Computed values

When Au2Br3Cl3Cs2(110) [Fmm2] (film 8.0 angstroms in thickness) is calculated with DFT-PBE, the surface energy is 0.06 J/m2.

We ran rVV10 on GeO5W [Pmma] (remark: doubtful: it includes the strain energy of another functional's geometry) and found that its formation energy is -1.80 eV/atom.

We ran r²SCAN+D3(BJ) on a neutral platinum antisite on the hafnium site in HfPtS2Se2 [Pm] (24-atom simulation cell, with respect to the elemental phases) and found that its formation energy is 3.62 eV.

We ran DFT (LDA) on a phosphorus-on-oxygen substitution (6-fold site) in H2Mg2O3 [P-3m1] (1 in every 12 substituted) (remark: doubtful) and found that its net spin moment of the cell is 0.000 μB and its largest spin moment on one atom is 0.000 μB.

We ran HSE06@PBE on hafnium oxide(001) [Pbca] (film 10.2 angstroms in thickness) and found that its electron affinity is 3.08 eV. Experiment gives HfO2 (phase not stated) an electron affinity of 2.5 eV.

When a neutral manganese-site vacancy in cesium manganese iodide [P6_3/mmc] (30-atom simulation cell, with respect to the elemental phases) is calculated with DFT-PBE (remark: doubtful), the formation energy is 1.66 eV.

When an antimony-on-molybdenum substitution in MoS2Te2W [Cm] (1 in every 6 substituted) is calculated with DFT (LDA) (remark: doubtful: it includes the strain energy of another functional's geometry), the substitution energy is 4.63 eV.

We ran DFT (LDA) on a neutral tantalum-site vacancy in Mo2N4TaW [P3m1] (simulation box of 32 atoms) and found that its density of states within about 0.4 eV of the Fermi level is 0.339 states/eV per atom.

We ran AM05 on neutral copper at an interstitial site in selenium [P3_121] (simulation box of 27 atoms) and found that its computed gap between filled and empty levels is 0.000 eV.

When beta-AlGaO3(100) (film 5.9 angstroms in thickness) is calculated with DFT (LDA), the electron affinity is 4.54 eV.

When Mo2NbW [Cmm2] is calculated with PET-MAD-S 1.6 (machine-learned potential), the shear modulus (Hill average) is 88.03 GPa, the Young's modulus (Hill average) is 226.8 GPa, the Poisson's ratio (Hill average) is 0.288, the longitudinal speed of sound in a polycrystal is 4.987 km/s, the transverse speed of sound in a polycrystal is 2.720 km/s and the elastic Debye temperature is 355.8 K.

We ran DFT (LDA) on an iron-on-indium substitution (next to 1 As and 3 P) in CuPt-ordered InP0.5As0.5 [R3m] (1 in every 14 substituted) (remark: doubtful: the moment doesn't fit the electron count, so bands are partly filled on this k-mesh) and found that its net spin moment of the cell is 4.25 μB and its largest spin moment on one atom is 2.881 μB.

We ran RPBE on CNZr2 [P4/mmm] and found that its density of states within about 0.2 eV of the Fermi level is 0.254 states/eV per atom and its mean Fermi velocity is 7.919 10⁵ m/s.

When C4Ta2TiV(010) [C2/m] (film 6.1 angstroms in thickness) is calculated with DFT-r2SCAN (remark: doubtful: it includes the strain energy of another functional's geometry), the surface energy is 3.51 J/m2.

When a neutral native antimony interstitial in BiO6PbSb [P312] (simulation box of 27 atoms) is calculated with DFT-r2SCAN (remark: doubtful: the result may have an error that comes from the set-up or the analysis), the largest shift of a host atom is 2.490 Å.

When the (001) surface of Mg2ZnO3 [I4/mmm] (12.7 Å film) is calculated with DFT-PBE, the ionization energy is 4.46 eV.